{"compound": "Co3V", "system": "(0001)-oriented film, about 14 Å thick", "method": "optB88-vdW", "remark": "doubtful", "work function [eV]": 4.97}